{"formula": "HfZr2Ru3(10-10) slab", "sg": "P-3m1, #164", "case": "d_slab = 7.9 Å", "xc": "DFT-PBEsol", "near-Fermi-level density of states (DOS, window half-width ≈ 0.2 eV) [states/eV per atom]": 0.571}
{"formula": "In5P3S3", "sg": "Pm, #6", "case": "zinc at the indium position (ZnIn) (next to 1 P and 3 S), on 1 of 15 sublattice sites", "xc": "DFT-HSE06", "calculated HOMO-LUMO gap [eV]": 1.079, "total magnetic moment per cell [μB]": 1, "largest atomic spin magnetic moment [μB]": 0.366}
{"formula": "SrPtGa3", "sg": "I4mm", "case": "Zn substituting for Pt, 1 in 5", "xc": "DFT-r2SCAN", "ΔE_sub [eV]": 1.47}
{"formula": "Au2CuSn", "sg": "R3m", "xc": "DFT (LDA)", "E_form [eV/atom]": -0.04}
{"formula": "AlGa7C6", "sg": "Pm, #6", "xc": "DFT-PBEsol", "remark": "doubtful: it relaxed to a cell whose proportions differ from the given one's by over 8%", "electron effective mass m* [m₀]": 0.22}
{"formula": "BaGaAl", "sg": "P-6m2", "case": "(11-20) surface, 13.3 Å film", "xc": "vdW-DF-C09", "remark": "doubtful: it includes the strain energy of another functional's geometry", "surface energy per unit area [J/m^2]": 1.07}
{"formula": "Mn4Fe2PtNi3(110) slab", "sg": "P4mm, #99", "case": "d_slab = 6.0 Å", "xc": "DFT-PBEsol", "remark": "doubtful: the cells may be in different spin or electronic states, so their differences needn't come from the stated change", "near-Fermi-level density of states (DOS, window half-width ≈ 0.2 eV) [states/eV per atom]": 1.177, "spin polarisation in the vicinity of the Fermi level [%]": 21.53}
{"formula": "CsNa2P", "sg": "Pmmn, #59", "case": "neutral phosphorus vacancy (VP), 32-atom supercell, referenced to the pure elements", "xc": "DFT (LDA)", "remark": "doubtful: it includes the strain energy of another functional's geometry", "formation enthalpy [eV]": 2.60}
{"formula": "In7PAsSb5", "sg": "P1", "xc": "DFT-HSE06", "calculated HOMO-LUMO gap [eV]": 0.174}
{"formula": "BaSrBi2NiTe2O12", "sg": "R3, #146", "xc": "DFT-r2SCAN", "electron effective mass m* [m₀]": 1.64}
{"formula": "CaBi2O4(010) slab", "sg": "Fdd2, #43", "case": "d_slab = 8.9 Å", "xc": "DFT-HSE06", "ionization potential [eV]": 5.49}
{"formula": "USbTe", "sg": "P4/nmm, #129", "case": "neutral antimony on the tellurium site (SbTe), 24-atom supercell, referenced to the pure elements", "xc": "MACE-MPA-0 (machine-learned potential)", "formation enthalpy [eV]": 0.91}